Simulation summary

Zr2Co in Immm, No. 71
functional: DFT (r2SCAN)
net magnetic moment: 0.0 μB per atom

MgCdTe2 in R3m, No. 160
functional: r2SCAN+rVV10
mean Bader charge (Mg): 1.60 e
mean Bader charge (Cd): 0.61 e
mean Bader charge (Te): -1.11 e